Computed values

At the GGA-PBE level, BaOsPdAs2 in I4/mmm shows a density of 8.75 g/cm3, a ΔE vs. competing phases of 116 meV atom⁻¹, an energy of cohesion of 4.54 eV/atom and a D(EF) of 0.54 per eV per atom.
According to HSE, lithium strontium germanate in Pmn21 has a V/N of 12.2 Å3/atom.
At the r²SCAN+U level, Ni2Mn3O8 in P63mc shows a calculated VBM–CBM gap of 2.01 eV.
According to r²SCAN+U, MnSnO4 in P21212 has a site magnetic moment (max.) of 2.65 μB, a magnetisation μ0M of 0.00 T and an energetic preference for ferromagnetism over the lowest-lying alternative ordering of -2.9 meV per magnetic atom.